KAgF6 [R-3m], at 4.5 GPa; DD-RSH-CAM; computed E_gap: 5.8 eV
Zn₃STe₂ [Imm2, #44]; GW (G0W0@HSE06); computed E_gap: 2.5 eV
MgCuP [P4/nmm]; HSE06; computed E_gap: 0.7 eV
ordered Zr₀.₂₅Ti₀.₂₅Hf₀.₅O₂ [Immm, #71]; r2SCAN; computed E_gap: 3.0 eV
NaLiO2 [P63/mmc]; CAM-B3LYP; computed E_gap: 7.0 eV
SnPt₂Se₆ [P3̄m1, #164], +0.5% biaxial strain in the (0001) plane; rVV10; computed E_gap: 0.0 eV
TaCdI₄ [C2/m, #12]; HSE06+D3(BJ); computed E_gap: 0.0 eV
GaAlIn₃BAs₆ [Cm, #8]; GW (G0W0@HSE06); computed E_gap: 0.8 eV